| formula | space group | method | remark | directionally averaged hole effective mass (harmonic mean) [m0] |
|---|---|---|---|---|
| ScAlO3 | No. 161 | PBEsol | - | 1.058 |
| α-AgSbS2 | C2/c | mBJ | - | 1.415 |
| WMoS2Se2 | No. 187 | LDA | - | 0.759 |
| Y3AlO6 | No. 8 | PBEsol | doubtful | 1.343 |